{"compound": "amorphous SiO2 with 4.1 OH per nm²", "system": "C atom (in C2H5; bonded to 2 H and C, and to Si of the surface) of reacted AlEt3 (split into C4H10Al (on O) and C2H5 (on Si)), coverage 0.69 per nm²", "method": "HSE06 ΔSCF on r²SCAN+rVV10 geometries", "remark": "not checked against measurements; one small patch, and a learned potential made the glass; the surface is metastable, as it has a lower form; other products may be lower", "core-level C 1s binding-energy shift (relative to C bonded to 2 H, C and Al in gaseous AlEt3) [eV]": 0.65}
{"compound": "amorphous Al2O3 with a surface OH density of 7.2 nm⁻²", "system": "C atom (bonded to 3 H and C) of intact adsorbed HNEtMe, θ = 0.90 nm⁻²", "method": "PBEsol ΔSCF on r²SCAN+rVV10 geometries", "remark": "not checked against measurements; one small patch, and a learned potential made the glass; the surface is metastable, as it has a lower form", "core-level C 1s binding-energy shift (relative to C bonded to 3 H and C in gaseous HNEtMe) [eV]": -0.05}
{"compound": "silicon (100) surface (2×1) whose dimers each carry one hydrogen atom and one OH group, with all the groups on the same side of the row", "system": "C atom (in C12H33HfN4; bonded to 2 H, N and C; C-N 1.48 Å, C-C 1.51 Å) of reacted Hf(NEtMe)4 (turned into C12H33HfN4 (with H from the slab, on O)), θ = 0.42 nm⁻²", "method": "HSE06 ΔSCF on r²SCAN+rVV10 geometries", "remark": "not checked against measurements; other products may be lower", "core-level C 1s binding-energy shift (relative to C bonded to 2 H, N and C in gaseous Hf(NEtMe)4) [eV]": -0.19}
{"compound": "hydroxyl-covered monoclinic HfO2(-111) with OH densities of 2.3 nm⁻² (terminal) and 2.3 nm⁻² (bridging)", "system": "C atom (bonded to H and 2 C; one of 3 alike) of intact adsorbed pyridine, θ = 0.76 nm⁻²", "method": "r²SCAN ΔSCF on r²SCAN+rVV10 geometries", "remark": "not checked against measurements", "core-level C 1s binding-energy shift (relative to C bonded to H and 2 C in gaseous pyridine, 1.39 and 1.39 Å from its heavy neighbours) [eV]": 0.08, "initial-state part of the C 1s shift (relative to C bonded to H and 2 C in gaseous pyridine, 1.39 and 1.39 Å from its heavy neighbours) [eV]": 1.16, "final-state (screening) part of the C 1s shift (relative to C bonded to H and 2 C in gaseous pyridine, 1.39 and 1.39 Å from its heavy neighbours) [eV]": -1.08}
{"compound": "Mo(110)-(2×1)-O (θ = 1/2, 3-fold hollow sites)", "system": "C atom (bonded to O and Mo; one of 5 alike) of intact adsorbed Mo(CO)6, θ = 0.89 nm⁻²", "method": "r²SCAN ΔSCF on r²SCAN+rVV10 geometries", "remark": "not checked against measurements; at best metastable, as a reacted form is lower", "core-level C 1s binding-energy shift (relative to C bonded to O and Mo in gaseous hexacarbonylmolybdenum, after adding the adsorbate-free surface's work function) [eV]": -2.14, "initial-state part of the C 1s shift (relative to C bonded to O and Mo in gaseous hexacarbonylmolybdenum, after adding the adsorbate-free surface's work function) [eV]": -0.05, "final-state (screening) part of the C 1s shift (relative to C bonded to O and Mo in gaseous hexacarbonylmolybdenum, after adding the adsorbate-free surface's work function) [eV]": -2.09}
{"compound": "nitrided SiO2 on the 4H-SiC{0001} faces", "system": "C atom (bonded to 1 C at 1.69 Å and 3 Si at 1.91 to 1.96 Å; bonded to the added C; 6.3 Å into the 4H-SiC from the interface at the Si face (0001) of 4H-SiC) at C on Si's site (charge 0; 5.8 Å into the 4H-SiC from the interface at the Si face (0001) of 4H-SiC) in a stack", "method": "HSE06 ΔSCF", "remark": "atoms' shifts narrowly missed their lab check; one small model of the interface", "core-level C 1s binding-energy shift (relative to the mean line inside the 4H-SiC without the defect) [eV]": 0.67}
{"compound": "Ir(111) surface with a 1/4 ML (2×2) oxygen overlayer in fcc hollow sites", "system": "C atom (in C2H5; bonded to 3 H and C) of reacted AlEt3 (split into C4H10Al (on Ir and O) and C2H5 (on O)), θ = 0.98 nm⁻²", "method": "PBEsol ΔSCF on r²SCAN+rVV10 geometries", "remark": "not checked against measurements; other products may be lower", "core-level C 1s binding-energy shift (relative to C bonded to 3 H and C in gaseous AlEt3, after adding the adsorbate-free surface's work function) [eV]": -0.58}
{"compound": "bare Ru(0001)", "system": "C atom (in C8H8O2Ru; bonded to 2 H and 2 C; one of 2 alike) of reacted tricarbonyl(1,3-cyclohexadiene)ruthenium (split into C8H8O2Ru (on Ru) and CO (on Ru)), coverage 0.99 per nm²", "method": "PBEsol ΔSCF on r²SCAN+rVV10 geometries", "remark": "not checked against measurements; other products may be lower; a charge-transfer final state, so the main line may lie higher", "core-level C 1s binding-energy shift (relative to C bonded to 2 H and 2 C in gaseous Ru(chd)(CO)3, after adding the adsorbate-free surface's work function) [eV]": -0.93}
{"compound": "β-Si3N4(0001) with 6.0 NH2 and 6.0 NH per nm²", "system": "C atom (in C8H8O2Ru; bonded to 2 H and 2 C; one of 2 alike) of the adsorbed product of the step Ru(chd)(CO)3 → Ru(chd)(CO)2* + CO (chd = 1,3-cyclohexadiene), coverage 0.67 per nm²", "method": "r²SCAN ΔSCF on r²SCAN+rVV10 geometries", "remark": "not checked against measurements; the product may have lower forms", "core-level C 1s binding-energy shift (relative to C bonded to 2 H and 2 C in gaseous Ru(chd)(CO)3) [eV]": -1.89, "initial-state part of the C 1s shift (relative to C bonded to 2 H and 2 C in gaseous Ru(chd)(CO)3) [eV]": -0.91, "final-state (screening) part of the C 1s shift (relative to C bonded to 2 H and 2 C in gaseous Ru(chd)(CO)3) [eV]": -0.98}
{"compound": "bare TiN(100)", "system": "C atom (bonded to H, C and N; 4.3 Å above the adsorbate-free surface's top heavy atom) of intact adsorbed imidazole, coverage 0.86 per nm²", "method": "PBEsol ΔSCF on r²SCAN+rVV10 geometries", "remark": "not checked against measurements; the hole is probably overscreened in this small cell; a charge-transfer final state, so the main line may lie higher", "core-level C 1s binding-energy shift (relative to C bonded to H, C and N in gaseous imidazole, 1.37 and 1.37 Å from its heavy neighbours, after adding the adsorbate-free surface's work function) [eV]": -1.95}
{"compound": "bare a-InGaZnO4", "system": "C atom (in C2H3O2; bonded to 3 H and C) of reacted acetic acid (split into C2H3O2 (on In and Zn) and H (on O)), θ = 0.86 nm⁻²", "method": "PBEsol ΔSCF on r²SCAN+rVV10 geometries", "remark": "not checked against measurements; one small patch, and a learned potential made the glass; other products may be lower", "core-level C 1s binding-energy shift (relative to C bonded to 3 H and C in gaseous AcOH) [eV]": -0.52}